DFT results

compound; space group; functional; result
BaLaNiS₃; Cmcm; r2SCAN+rVV10; "electrons per atom (filled shells, Ba 5p) 6.0; band centre from the valence band top (filled shells, Ba 5p) -13.24 eV; electrons per atom (filled shells, La 5d) 1.9; electrons per atom (filled shells, La 4f) 0.2; band centre from the valence band top (filled shells, La 4f) -1.97 eV; electrons per atom (filled shells, Ni 3d) 8.7"
Rb₂(AsF₆)F₂; C2/m; r2SCAN; "electrons per atom (filled shells, F 2p) 5.5; band centre from the valence band top (filled shells, F 2p) -2.62 eV"
Ba4GaBi4; P42/nmc; r2SCAN+rVV10; "electrons per atom (filled shells, Ba 5p) 6.0; band centre from the Fermi level (filled shells, Ba 5p) -13.41 eV; electrons per atom (filled shells, Ga 4s) 1.2; band centre from the Fermi level (filled shells, Ga 4s) -6.21 eV; electrons per atom (filled shells, Ga 4p) 2.2; electrons per atom (filled shells, Bi 6s) 1.8"
La₂Y₂In; R-3m; r2SCAN; "electrons per atom (filled shells, La 5d) 2.2; band centre from the Fermi level (filled shells, La 5d) -1.04 eV; electrons per atom (filled shells, La 4f) 0.1; band centre from the Fermi level (filled shells, La 4f) -0.61 eV; electrons per atom (filled shells, Y 4d) 1.9; band centre from the Fermi level (filled shells, Y 4d) -0.81 eV"
PbGa₂Cl₆; C2/c; r2SCAN+rVV10; "electrons per atom (filled shells, Cl 3p) 5.4; band centre from the valence band top (filled shells, Cl 3p) -2.57 eV"
Remeika phase La₃Ir₄Sn₁₃; -; r2SCAN; "electrons per atom (filled shells, La 5d) 2.2; band centre from the Fermi level (filled shells, La 5d) -3.01 eV; electrons per atom (filled shells, La 4f) 0.2; band centre from the Fermi level (filled shells, La 4f) -1.65 eV; electrons per atom (filled shells, Ir 5d) 8.1; band centre from the Fermi level (filled shells, Ir 5d) -3.04 eV"
Cs₂SrP₂O₇; C2/c; r2SCAN; "electrons per atom (filled shells, Cs 5p) 5.9; band centre from the valence band top (filled shells, Cs 5p) -6.27 eV; electrons per atom (filled shells, P 3p) 1.1; band centre from the valence band top (filled shells, P 3p) -4.69 eV; electrons per atom (filled shells, O 2p) 5.1; band centre from the valence band top (filled shells, O 2p) -2.27 eV"
CsRbAgAs; P2₁/m; r2SCAN+rVV10; "electrons per atom (filled shells, Cs 5p) 6.0; band centre from the valence band top (filled shells, Cs 5p) -9.65 eV; electrons per atom (filled shells, Rb 4p) 6.0; band centre from the valence band top (filled shells, Rb 4p) -12.13 eV; electrons per atom (filled shells, Ag 4d) 9.8; band centre from the valence band top (filled shells, Ag 4d) -4.01 eV"
Sc₂InSe; R3m; r2SCAN; "electrons per atom (filled shells, Se 4p) 4.7; band centre from the Fermi level (filled shells, Se 4p) -4.99 eV"
Na₂Mn₂VTe₆; C2/m; r2SCAN+rVV10; "electrons per atom (filled shells, Mn 3d) 5.4; band centre from the Fermi level (filled shells, Mn 3d) -3.59 eV; electrons per atom (filled shells, V 3d) 3.8; band centre from the Fermi level (filled shells, V 3d) -1.42 eV; electrons per atom (filled shells, Te 5s) 1.8; band centre from the Fermi level (filled shells, Te 5s) -11.16 eV"
AgSnSeF; P4/nmm; r2SCAN; "electrons per atom (filled shells, Se 4p) 4.7; band centre from the valence band top (filled shells, Se 4p) -2.71 eV; electrons per atom (filled shells, F 2p) 5.6; band centre from the valence band top (filled shells, F 2p) -5.75 eV"
Ca₂MgPd₅Zn₂; P4/mbm; r2SCAN; "electrons per atom (filled shells, Pd 4d) 9.6; band centre from the Fermi level (filled shells, Pd 4d) -2.97 eV; electrons per atom (filled shells, Zn 3d) 10; band centre from the Fermi level (filled shells, Zn 3d) -7.51 eV"
CaPdVO₅; P-1; r2SCAN; "electrons per atom (filled shells, Pd 4d) 8.1; band centre from the valence band top (filled shells, Pd 4d) -2.98 eV; electrons per atom (filled shells, V 3d) 3.0; band centre from the valence band top (filled shells, V 3d) -4.38 eV; electrons per atom (filled shells, O 2p) 4.9; band centre from the valence band top (filled shells, O 2p) -3.53 eV"
TlScSe2; P63/mmc; r2SCAN+rVV10; "electrons per atom (filled shells, Tl 6s) 1.9; band centre from the valence band top (filled shells, Tl 6s) -5.33 eV; electrons per atom (filled shells, Tl 6p) 1.0; electrons per atom (filled shells, Sc 3d) 1.6; electrons per atom (filled shells, Se 4p) 4.7; band centre from the valence band top (filled shells, Se 4p) -2.97 eV"
SrRhAgAs; P4/nmm; r2SCAN; "electrons per atom (filled shells, Rh 4d) 8.2; band centre from the Fermi level (filled shells, Rh 4d) -3.28 eV; electrons per atom (filled shells, Ag 4d) 9.9; band centre from the Fermi level (filled shells, Ag 4d) -4.76 eV; electrons per atom (filled shells, As 4s) 1.7; band centre from the Fermi level (filled shells, As 4s) -11.98 eV"
La₂IrS; R-3m; r2SCAN+rVV10; "electrons per atom (filled shells, La 5d) 2.0; band centre from the Fermi level (filled shells, La 5d) -3.04 eV; electrons per atom (filled shells, La 4f) 0.2; band centre from the Fermi level (filled shells, La 4f) -2.37 eV; electrons per atom (filled shells, Ir 5d) 8.1; band centre from the Fermi level (filled shells, Ir 5d) -2.46 eV"